DFT results

* gas-phase formation of Pt(SiH<sub>3</sub>)(CH<sub>3</sub>)(CO)<sub>2</sub> and CH<sub>4</sub> from Pt(CH<sub>3</sub>)<sub>2</sub>(CO)<sub>2</sub> and SiH<sub>4</sub> by silylation: PBE0-D3(BJ)//ωB97X-D3(BJ) (remark: not checked against measurements) singlet TS enthalpy at 298 K with respect to the isolated reactants (step 2 of 2) 85.1 kJ/mol
* gas-phase ligand exchange Ir(acac)(CO)2 + AlH3 → IrH(CO)2 + AlH2(acac), acac: acetylacetonate: r2SCAN-D4//ωB97X-D3(BJ) (remark: not checked against measurements; part of the path wasn't followed, so the barrier may be higher) singlet TS enthalpy at 298 K with respect to the isolated reactants (step 1 of 2) -61.9 kJ/mol
* the gas-phase ligand exchange TiF4 + BCl3 → TiClF3 + BCl2F: r2SCAN-D4//ωB97X-D3(BJ) (remark: not checked against measurements; part of the path wasn't followed, so the barrier may be higher) enthalpy of the singlet transition state relative to the separated reactants at 298 K 13.6 kJ/mol
* gas-phase silylation Rh(cod)Cp + SiH4 → Rh(SiH3)(cod) + CpH, cod: 1,5-cyclooctadiene: PBE0-D3(BJ)//ωB97X-D3(BJ) (remark: not checked against measurements; one step's saddle wasn't found in DFT) singlet TS enthalpy at 298 K with respect to the isolated reactants (step 2 of 2) 123.8 kJ/mol
* the gas-phase oxidative addition RhCl(CO)2 + H2 → RhH2Cl(CO)2: CCSD(T)//ωB97X-D3(BJ) (remark: the same calculation in ωB97M-V missed its lab check on activation energies; its basis overbinds saddles with such heavy atoms, so the barrier is probably too low) singlet TS enthalpy at 298 K with respect to the isolated reactants (step 2 of 2) -40.7 kJ/mol
* gas-phase oxygen atom transfer (OAT) reaction of Ru(C<sub>6</sub>H<sub>6</sub>) with N<sub>2</sub>O forming RuO(C<sub>6</sub>H<sub>6</sub>) and N<sub>2</sub>: PBE0-D3(BJ)//ωB97X-D3(BJ) (ωB97X-V for some structures) (remark: the same calculation in ωB97M-V missed its lab check on activation energies; DFT didn't confirm the whole path) H(TS) − H(separated reactants) at 298 K for triplet step 2 of 2 -58.3 kJ/mol
* the gas-phase silylation RhCl(PF3)2 + SiH2Cl2 → Rh(SiHCl2)(PF3)2 + HCl: PBE0-D3(BJ)//ωB97X-D3(BJ) (remark: not checked against measurements) singlet TS enthalpy at 298 K with respect to the isolated reactants (step 2 of 2) -20.3 kJ/mol
* gas-phase formation of MoClF<sub>5</sub> and TiCl<sub>3</sub>F from MoF<sub>6</sub> and TiCl<sub>4</sub> via ligand exchange: ωB97M-V//ωB97X-D3(BJ) (ωB97X-V for some structures) (remark: not checked against measurements) singlet TS enthalpy at 298 K with respect to the isolated reactants (step 1 of 2) 38.9 kJ/mol
* the gas-phase protolysis Pt(MeCp)(CH3)3 + HCOOH → Pt(HCOO)(MeCp)(CH3)2 + CH4: r2SCAN-D4//ωB97X-D3(BJ) (remark: the same calculation in ωB97M-V missed its lab check on activation energies) singlet TS enthalpy at 298 K with respect to the isolated reactants (step 2 of 2) 124.8 kJ/mol
* the gas-phase silylation Rh(C2H4)2Cp + SiH4 → Rh(C2H4)2(SiH3) + CpH: ωB97M-V//ωB97X-D3(BJ) (remark: not checked against measurements; a lower saddle may exist) singlet TS enthalpy at 298 K with respect to the isolated reactants (step 1 of 2) 137.3 kJ/mol
* gas-phase formation of Hf(C<sub>2</sub>H<sub>5</sub>)Cl<sub>3</sub> and Al(C<sub>2</sub>H<sub>5</sub>)<sub>2</sub>Cl from HfCl<sub>4</sub> and Al(C<sub>2</sub>H<sub>5</sub>)<sub>3</sub> via ligand exchange: ωB97M-V//ωB97X-D3(BJ) (remark: not checked against measurements; a lower saddle may exist) singlet TS enthalpy at 298 K with respect to the isolated reactants (step 2 of 2) -22.2 kJ/mol
* gas-phase silylation Pt(CH3)2(cod) + SiH4 → Pt(SiH3)(CH3)(cod) + CH4, cod: 1,5-cyclooctadiene: r2SCAN-D4//ωB97X-D3(BJ) (remark: not checked against measurements) singlet TS enthalpy at 298 K with respect to the isolated reactants (step 2 of 2) 68.5 kJ/mol